First-principles data

amorphous HfO<sub>2</sub> bearing 6.7 fluorine atoms per square nanometer, MoCl5 adsorbed on a full inhibitor layer of butanethiol (bound by BuSH + F* → C4H9S* + HF; 4.2 per nm²), less one molecule per cell,, 1.19 nm² periodic slab model; transition-state theory on rev-vdW-DF2//r2SCAN+rVV10 (remark: not checked against measurements; one patch of a glass that a learned potential made; the slab has a lower form; with estimated vibrations); Arrhenius E<sub>a</sub> for molecular desorption at 400 °C 0.81 eV; log10 of the rate constant for non-dissociative desorption in s⁻¹ at 250 °C 10.7; log10 of the rate constant for non-dissociative desorption in s⁻¹ at 400 °C 12.5
bare copper(110), MoCl5 adsorbed on a full inhibitor layer of aniline (bound by aniline → C6H6N* + ½ H2; 3.7 per nm²), less one molecule per cell,, 1.08 nm² periodic slab model; transition-state theory on optB88-vdW//r2SCAN+rVV10 (remark: not checked against measurements; with estimated vibrations); Arrhenius E<sub>a</sub> for molecular desorption at 400 °C 3.21 eV; log10 of the rate constant for non-dissociative desorption in s⁻¹ at 250 °C -12.7; log10 of the rate constant for non-dissociative desorption in s⁻¹ at 400 °C -5.7; log10 of the rate constant for non-dissociative desorption in s⁻¹ at 550 °C -1.4
methylated amorphous SiO2 (a model of SiOCH), with 2.8 Si-CH3 and 1.4 OH per nm², carrying the product of O-H* + Ru(acac)2(CO)2 → O-Ru(acac)(CO)2* + Hacac, H2 adsorbed, 1.45 nm² periodic slab model; transition-state theory on rev-vdW-DF2//r2SCAN+rVV10 (remark: not checked against measurements; one patch of a glass that a learned potential made; the slab may have a lower form); Arrhenius E<sub>a</sub> for molecular desorption at 250 °C 0.29 eV; log10 of the rate constant for non-dissociative desorption in s⁻¹ at 150 °C 12.0; log10 of the rate constant for non-dissociative desorption in s⁻¹ at 250 °C 12.6; log10 of the rate constant for non-dissociative desorption in s⁻¹ at 350 °C 13.1
bare molybdenum(110), MoF6 adsorbed on a full inhibitor layer of acetylacetone (enol) (bound by Hacac → C5H7O2* + ½ H2; 3.3 per nm²), 1.54 nm² periodic slab model; transition-state theory on optB88-vdW//r2SCAN+rVV10 (remark: not checked against measurements; each molecule is taken to wait as the bound ion; the adsorbed precursor is ionized, so this holds only at about one per cell; with estimated vibrations); Arrhenius E<sub>a</sub> for molecular desorption at 400 °C 1.44 eV; log10 of the rate constant for non-dissociative desorption in s⁻¹ at 250 °C 1.4; log10 of the rate constant for non-dissociative desorption in s⁻¹ at 400 °C 4.5; log10 of the rate constant for non-dissociative desorption in s⁻¹ at 550 °C 6.5
bare cubic TaN(100), distorted, MoO2Cl2 adsorbed on a full inhibitor layer of (dimethylamino)trimethylsilane (bound by SiMe3(NMe2) → SiC5H14N* + ½ H2; 1.9 per nm²), less one molecule per cell,, 1.54 nm² cell; transition-state theory on r2SCAN+rVV10 (remark: not checked against measurements; a better pose may have been missed; its electronic state is in doubt; the ideal slab's distortion is peculiar to this cell; with estimated vibrations); Arrhenius E<sub>a</sub> for molecular desorption at 400 °C 5.47 eV; log10 of the prefactor of molecular desorption in s⁻¹ at 400 °C 19.8; log10 of the rate constant for non-dissociative desorption in s⁻¹ at 250 °C -33.0; log10 of the rate constant for non-dissociative desorption in s⁻¹ at 400 °C -21.2; log10 of the rate constant for non-dissociative desorption in s⁻¹ at 550 °C -13.7
bare tungsten(110), WOCl4 adsorbed on a full inhibitor layer of (dimethylamino)trimethylsilane (bound by SiMe3(NMe2) → SiC5H14N* + ½ H2; 2.0 per nm²), less one molecule per cell,, 1.48 nm² periodic slab model; transition-state theory on rev-vdW-DF2//r2SCAN+rVV10 (remark: not checked against measurements; with estimated vibrations); Arrhenius E<sub>a</sub> for molecular desorption at 400 °C 4.04 eV; log10 of the rate constant for non-dissociative desorption in s⁻¹ at 250 °C -21.3; log10 of the rate constant for non-dissociative desorption in s⁻¹ at 400 °C -12.5; log10 of the rate constant for non-dissociative desorption in s⁻¹ at 550 °C -7.1
bare ruthenium(10-10), bis(ethylcyclopentadienyl)ruthenium adsorbed on a full inhibitor layer of aniline (bound by aniline → C6H6N* + ½ H2; 3.3 per nm²), less one molecule per cell,, 0.92 nm² periodic slab model; transition-state theory on r2SCAN+rVV10 (remark: not checked against measurements; crowded by its periodic images; r2SCAN+rVV10's magnetism here may be an artefact; with estimated vibrations); Arrhenius E<sub>a</sub> for molecular desorption at 250 °C 1.26 eV; log10 of the prefactor of molecular desorption in s⁻¹ at 250 °C 18.2; log10 of the rate constant for non-dissociative desorption in s⁻¹ at 150 °C 3.2; log10 of the rate constant for non-dissociative desorption in s⁻¹ at 250 °C 6.1; log10 of the rate constant for non-dissociative desorption in s⁻¹ at 350 °C 8.0
OH-terminated amorphous InGaZnO<sub>4</sub> (6.9 OH nm⁻²), tricarbonyl(trimethylenemethane)ruthenium adsorbed on a full inhibitor layer of aniline (bound by aniline + OH* → C6H6N* + H2O; 4.3 per nm²), less one molecule per cell,, 1.16 nm² periodic slab model; transition-state theory on HSE06-D3(BJ)//r2SCAN+rVV10 (remark: not checked against measurements; one patch of a glass that a learned potential made; the slab has a lower form; with estimated vibrations); Arrhenius E<sub>a</sub> for molecular desorption at 250 °C 0.60 eV; log10 of the rate constant for non-dissociative desorption in s⁻¹ at 150 °C 10.4; log10 of the rate constant for non-dissociative desorption in s⁻¹ at 250 °C 11.8; log10 of the rate constant for non-dissociative desorption in s⁻¹ at 350 °C 12.7